First-principles data

transition-state theory on r2SCAN+rVV10 run on amorphous Si₃N₄ film surface with NH₂ and NH site densities of 4.3 and 4.3 nm⁻², respectively, reaction [C4H7O2]* + Hf(NMe2)4 → NMe2* + [C4H7O2]Hf(NMe2)3 (Hf(NMe2)4 = tetrakis(dimethylamido)hafnium) at a full inhibitor layer of butanoic acid (bound by nPrCOOH + NH2* → C4H7O2* + NH3; 4.3 per nm²), 1.16 nm² cell, gas at 10 Pa (remark: not checked against measurements; from a constrained structure, not a true saddle; its edge-sharing tetrahedra may be unusually reactive; one patch of a glass that a learned potential made; the slab has a lower form; with estimated vibrations) finished: Arrhenius Ea of the reaction from the adsorbed state at 250 °C = 4.68 eV, log10 of the first-order pre-exponential factor for reaction of the adsorbed species in s⁻¹ at 250 °C = 8.6, log k (base 10, k in s⁻¹) for the surface reaction from the adsorbed state at 250 °C = -36.5, log10 of the reaction probability per impingement at T = 250 °C = -49.6